First-principles data

Q: What does r2SCAN+rVV10 give for MgAl2Se4 [R-3m] (at 600 K)?
A: The lattice thermal conductivity is 5.2 W/(m K), the isotopically pure lattice thermal conductivity is 5.3 W/(m K), the lattice thermal conductivity in 100 nm grains is 3.8 W/(m K), the lattice thermal diffusivity is 3.1 mm²/s, the isochoric heat capacity is 1.69 MJ/(m³ K) and the heat capacity weighted anharmonic linewidth percent of frequency is 2.4.

Q: What does r²SCAN give for ordered In0.125Ga0.875N [Cm, No. 8] (temperature: 600 K)?
A: The lattice thermal conductivity (a) is 38 W/(m K), the lattice thermal conductivity (b) is 42 W/(m K) and the lattice thermal conductivity (c) is 39 W/(m K).

Q: What does r²SCAN give for NaBa2IO6 [Fm-3m, No. 225] (temperature: 600 K)?
A: The lattice thermal conductivity is 1.8 W/(m K), the isotopically pure lattice thermal conductivity is 1.8 W/(m K), the lattice thermal conductivity in 100 nm grains is 1.6 W/(m K), the lattice thermal diffusivity is 0.66 mm²/s, the isochoric heat capacity is 2.67 MJ/(m³ K) and the heat capacity weighted anharmonic linewidth percent of frequency is 7.6.

Q: What does r²SCAN give for AgHgF4 [I4/mcm, No. 140] (temperature: 300 K)?
A: The lattice thermal conductivity (a) is 2.0 W/(m K), the lattice thermal conductivity (b) is 2.0 W/(m K) and the lattice thermal conductivity (c) is 2.2 W/(m K).

Task: estimate the r²SCAN result for CuGa2AsS2 [I-4m2, No. 119] (temperature: 600 K).
Answer: lattice thermal conductivity (a) 5.0 W/(m K), lattice thermal conductivity (b) 5.0 W/(m K) and lattice thermal conductivity (c) 3.4 W/(m K)

Task: estimate the r2SCAN+rVV10 result for AgScTe2 [P-421m, No. 113] (temperature: 300 K).
Answer: lattice thermal conductivity (a) 1.2 W/(m K), lattice thermal conductivity (b) 1.2 W/(m K) and lattice thermal conductivity (c) 1.2 W/(m K)

Task: estimate the r²SCAN result for LaBS3 [P21/m, No. 11] (temperature: 300 K).
Answer: lattice thermal conductivity (a) 0.87 W/(m K), lattice thermal conductivity (b) 1.4 W/(m K) and lattice thermal conductivity (c) 0.64 W/(m K)

Q: What does r²SCAN give for Ac2O2Se [P-3m1] (at 600 K)?
A: The lattice thermal conductivity is 4.6 W/(m K), the isotopically pure lattice thermal conductivity is 4.6 W/(m K), the lattice thermal conductivity in 100 nm grains is 3.3 W/(m K), the lattice thermal diffusivity is 2.7 mm²/s, the isochoric heat capacity is 1.74 MJ/(m³ K) and the heat capacity weighted anharmonic linewidth percent of frequency is 3.0.

Task: estimate the r2SCAN+rVV10 result for K4CdAs2 [R-3m, No. 166] (temperature: 300 K).
Answer: lattice thermal conductivity 1.2 W/(m K), isotopically pure lattice thermal conductivity 1.2 W/(m K), lattice thermal conductivity in 100 nm grains 0.95 W/(m K), lattice thermal diffusivity 1.2 mm²/s, isochoric heat capacity 1.07 MJ/(m³ K) and heat capacity weighted anharmonic linewidth percent of frequency 3.6

Task: estimate the r²SCAN result for Y2RhSbO7 [Imma, No. 74] (temperature: 600 K).
Answer: lattice thermal conductivity (a) 3.8 W/(m K), lattice thermal conductivity (b) 4.4 W/(m K) and lattice thermal conductivity (c) 4.0 W/(m K)

Task: estimate the r²SCAN result for MgCd2S3 [Imm2, No. 44] (temperature: 300 K).
Answer: lattice thermal conductivity (a) 11 W/(m K), lattice thermal conductivity (b) 7.3 W/(m K) and lattice thermal conductivity (c) 8.4 W/(m K)

Task: estimate the r²SCAN result for orthorhombic Ca2Si [Pnma, No. 62] (temperature: 300 K).
Answer: lattice thermal conductivity (a) 2.2 W/(m K), lattice thermal conductivity (b) 2.5 W/(m K) and lattice thermal conductivity (c) 2.5 W/(m K)

Task: estimate the r²SCAN result for CrP2O8 [C2/c, No. 15] (temperature: 600 K).
Answer: lattice thermal conductivity (a) 4.2 W/(m K), lattice thermal conductivity (b) 2.9 W/(m K) and lattice thermal conductivity (c) 2.0 W/(m K)

Task: estimate the r2SCAN+rVV10 result for GaAlSe3 [Cc] (at 300 K).
Answer: lattice thermal conductivity 6.2 W/(m K), isotopically pure lattice thermal conductivity 6.3 W/(m K), lattice thermal conductivity in 100 nm grains 3.3 W/(m K), lattice thermal diffusivity 4.0 mm²/s, isochoric heat capacity 1.54 MJ/(m³ K) and heat capacity weighted anharmonic linewidth percent of frequency 0.89

Q: What does r²SCAN give for CaZnGeO4 [Cmcm, No. 63] (temperature: 600 K)?
A: The lattice thermal conductivity (a) is 4.4 W/(m K), the lattice thermal conductivity (b) is 3.8 W/(m K) and the lattice thermal conductivity (c) is 8.6 W/(m K).

Q: What does r²SCAN give for TiFeRuSn [F-43m, No. 216] (temperature: 600 K)?
A: The lattice thermal conductivity is 7.8 W/(m K), the isotopically pure lattice thermal conductivity is 8.2 W/(m K), the lattice thermal conductivity in 100 nm grains is 6.0 W/(m K), the lattice thermal diffusivity is 2.8 mm²/s, the isochoric heat capacity is 2.78 MJ/(m³ K) and the heat capacity weighted anharmonic linewidth percent of frequency is 0.74.